DFT results

| compound | space group | theory | remark | formation energy [eV/atom] |
|---|---|---|---|---|
| Zn2SnSe4 | P-42m | AM05 | - | -0.46 |
| Ru3Ni2Al5 | P2/m | HSE | - | -0.89 |
| AuAsTe4 | C2/m | SCAN+rVV10 | - | -0.06 |
| MgPbZnSnTe4 | P2/m | GGA-PBEsol | - | -0.38 |
| W6IrAl | Pm-3 | LDA | - | -0.06 |
| PbGe3 | P-4m2 | OFR2 | - | 0.17 |
| Rb2ScO6Cl | Fm-3m | MACE-MPA-0 (machine-learned potential) | - | -0.92 |
| SrAgAuAl3 | P63/mmc | MS-PBEl | - | -0.46 |
| MgZn4Te3Se2 | P1 | optB88-vdW | doubtful: it includes the strain energy of another functional's geometry | -0.63 |
| Rb2TaNbS6 | Imm2 | optB88-vdW | - | -1.29 |
| CuYSn | P63mc | LDA | - | -0.68 |
| Ba2Te2Se3S | Fmm2 | HSE | - | -1.12 |